* Cu diffusion along the coincidence interface of Ru(0001) with Si-terminated 3C-SiC(111), coincidence-site match of 4:3 surface cells, θ = 30°, SiC strain 1.4%, 1.4%: RPBE (remark: the same calculation in r2SCAN missed its lab check; an idealized interface; metastable, as the host can rebuild around the defect) migration barrier of the Cu interstitial or interstitialcy (along [2-1-10]) 0.47 eV, migration barrier of the Cu interstitial or interstitialcy (along [01-10]) 0.47 eV